SiO2 with the TON framework (T = 310 K, p = 1 bar), 20% Xe in Kr, emptied to 0.02 bar by VASP (rev-vdW-DF2) -> gravimetric working capacity 0.346 mmol/g
CAN-type AlPO4 at 365 K and 2 bar, 10% CF4 in N2, emptied to 0.02 bar by VASP (rev-vdW-DF2) -> gravimetric working capacity 0.203 mmol/g